Calculations on the Ruᵢ defect in diamond cubic elemental silicon (Fd-3m) (charge +1, spin 1/2, about D2d symmetry, nucleus: Si with 4 Si at 2.36 Å, 6.11 Å from the atom with the most spin, mean of 8 alike) with HSE06 (remark: the isotropic part lacks core polarization) yield a ²⁹Si principal hyperfine coupling constant (smallest in magnitude) of -0.82 MHz, an intermediate-magnitude principal value of the ²⁹Si hyperfine tensor of -0.92 MHz and a largest-magnitude principal component of A(²⁹Si) of -2.59 MHz.
With HSE06, we obtain for Mg on Si's site next to a vacancy of N in beta-Si3N4 (P63/m) (charge 0, spin 1/2, on the N site with 3 Si at a mean 1.73 Å, about Cs symmetry, nucleus: Si with 3 N at 1.69 Å, with the most spin) (remark: this charge is never the stable one; the isotropic part lacks core polarization) a ²⁹Si principal hyperfine coupling constant (smallest in magnitude) of -124 MHz, an intermediate-magnitude principal value of the ²⁹Si hyperfine tensor of -125 MHz and a largest-magnitude principal component of A(²⁹Si) of -185 MHz.
Calculations on Ti on Si's site next to a vacancy of Si in 4H-SiC (P63mc) (4H polytype, charge -3, spin 1/2, on the hexagonal site of Si and the quasi-cubic site of Si, about C1 symmetry, nucleus: Si with 4 C at 1.83 to 1.90 Å, 1.83 Å from the atom with the most spin) with HSE06 (remark: the isotropic part lacks core polarization) yield a ²⁹Si principal hyperfine coupling constant (smallest in magnitude) of 30.0 MHz, an intermediate-magnitude principal value of the ²⁹Si hyperfine tensor of 30.1 MHz and a largest-magnitude principal component of A(²⁹Si) of 32.2 MHz.
Calculations on Al on Si's site in α-quartz SiO2 (P3221) (charge +1, spin 1, about C2 symmetry, nucleus: Si with 4 O at 1.60 to 1.61 Å, 3.73 Å from the atom with the most spin, mean of 2 alike) with HSE06 (remark: HSE06, which gave the structure, may spread the hole too far; the isotropic part lacks core polarization) yield a ²⁹Si principal hyperfine coupling constant (smallest in magnitude) of 1.41 MHz, an intermediate-magnitude principal value of the ²⁹Si hyperfine tensor of 2.13 MHz and a largest-magnitude principal component of A(²⁹Si) of 2.29 MHz.
With HSE06, we obtain for the V_{Si}–V_{O} complex in sinoite (disilicon dinitride oxide) (charge 0, spin 1, about C1 symmetry, nucleus: Si with 1 O at 1.63 Å and 3 N at 1.69 to 1.74 Å, 1.69 Å from the atom with the most spin, the higher in isotropic coupling's size of 2 such) (remark: the ground state is unsure; the isotropic part lacks core polarization) a ²⁹Si principal hyperfine coupling constant (smallest in magnitude) of 13.5 MHz, an intermediate-magnitude principal value of the ²⁹Si hyperfine tensor of 16.5 MHz and a largest-magnitude principal component of A(²⁹Si) of 16.8 MHz.